Simulation summary

Tetrakis(dimethylamido)hafnium adsorbed on a full inhibitor layer of butyl(dimethylamino)dimethylsilane (bound by SiMe2(nBu)(NMe2) + H* → SiC6H15* + C2H7N; 2.5 per nm²) on a-HfO₂ slab with 6.7 surface OH per nm² (supercell area of 1.19 nm²) was studied in transition-state theory on r²SCAN+rVV10 (remark: not checked against measurements; one patch of a glass that a learned potential made; with estimated vibrations), where its lg(k_des/s⁻¹), molecular desorption, T = 150 °C equals 11.7. The reaction O-H* + Ru(EtCp)2 → O-Ru(EtCp)* + EtCpH (Ru(EtCp)2 = bis(ethylcyclopentadienyl)ruthenium) at a full inhibitor layer of (dimethylamino)dimethyl(3,3,3-trifluoropropyl)silane (bound by SiMe2(C2H4CF3)(NMe2) + H* → SiC5H10F3* + C2H7N; 2.1 per nm²) on a-SiO₂ slab with 4.1 surface OH per nm² (supercell area of 1.45 nm²) was studied in HSE06-D3(BJ)//r²SCAN+rVV10 (remark: not checked against measurements; one patch of a glass that a learned potential made; the slab has a lower form), where its reaction energy to the adsorbed products, relative to the separated reactants equals 1.67 eV. Within transition-state theory on rev-vdW-DF2//r²SCAN+rVV10, the reaction Ru(acac)3 → Ru(acac)2* + acac* (Ru(acac)3 = tris(acetylacetonato)ruthenium) at a full inhibitor layer of bis(dimethylamino)dimethylsilane (bound by SiMe2(NMe2)2 → SiC6H17N2* + ½ H2; 1.9 per nm²), less one molecule per cell, on bare Ru(0001) slab (lateral cell area 1.57 nm², under 10 Pa of gas) (remark: not checked against measurements; from a constrained structure, not a true saddle; the top may be a constrained point on the way into the layer; with estimated vibrations) is found to have a base-10 logarithm of the unimolecular rate constant from the adsorbed state in s⁻¹ at 250 °C of -5.5. The reaction [C4H9S]* + MoOF4 → F* + [C4H9S]MoOF3* at a full inhibitor layer of butanethiol (bound by BuSH → C4H9S* + ½ H2; 6.1 per nm²) on bare W(110) slab (lateral cell area 1.48 nm², under 10 Pa of gas) was studied in transition-state theory on rev-vdW-DF2//r²SCAN+rVV10 (remark: not checked against measurements; from a constrained structure, not a true saddle; the adsorbed precursor is ionized, so this holds only at about one per cell; the top may be a constrained point on the way into the layer; with estimated vibrations), where its base-10 logarithm of the unimolecular rate constant from the adsorbed state in s⁻¹ at 400 °C equals -5.8. The reaction Mn(EtCp)2 → Mn(EtCp)* + EtCp* (Mn(EtCp)2 = bis(ethylcyclopentadienyl)manganese) on bare TiN(100) (1.16 nm² cell) was studied in r²SCAN+rVV10 (remark: not checked against measurements; a structure isn't fully relaxed; the gas's spin state is unsure), where its reaction energy to the adsorbed products, relative to the separated reactants equals -2.64 eV. Within transition-state theory on r²SCAN+rVV10, the reaction C2H5* + H2 → C2H6 + H* at a full inhibitor layer of iodoethane (bound by EtI → C2H5* + I*; 2.6 per nm²) on bare Mo(110) slab (lateral cell area 1.54 nm², under 10 Pa of gas) (remark: this method missed its lab check on layers' densities and losses; a lower path may exist; the saddle may be that of another motion) is found to have an activation energy of the reaction from the adsorbed state, from the local Arrhenius slope at 250 °C of 0.49 eV, a log10(A / s⁻¹) for the reaction from the adsorbed state at 250 °C of 9.8, a base-10 logarithm of the unimolecular rate constant from the adsorbed state in s⁻¹ at 250 °C of 5.1, a log10 of the rate constant of the reverse reaction in s⁻¹ at 250 °C of -0.4 and a log10 γ (γ = reaction probability per collision) at 250 °C of -7.0. The reaction Ru(dmbd)(CO)2* + H2 → Ru(dmbd)(CO)2(H2) (which leaves the surface) on amorphous MoO3 with 4.1 OH per nm² (a model of molybdenum's native oxide), carrying the product of Ru(dmbd)(CO)3 → Ru(dmbd)(CO)2* + CO (supercell area of 1.46 nm²) was studied in HSE06-D3(BJ)//r²SCAN+rVV10 (remark: not checked against measurements; one patch of a glass that a learned potential made; the precursor's own reaction is doubtful), where its net reaction energy with reactants and products at infinite separation equals 1.12 eV. Within rev-vdW-DF2//r²SCAN+rVV10, the reaction C4H11O3Si* + H2O → Si(nBu)(OH)3 + OH* at a full inhibitor layer of butyltrihydroxysilane (bound by Si(nBu)(OH)3 → SiC4H11O3* + ½ H2; 5.4 per nm²) on bare Cu(111) slab (supercell area of 1.48 nm²) (remark: r2SCAN+rVV10 missed its lab check on layers' densities and losses; a higher saddle may lie on the way; a lower path may exist) is found to have a saddle-point energy relative to the isolated reactants of 0.43 eV and a maximum activation energy from any minimum along the reaction path of 0.21 eV.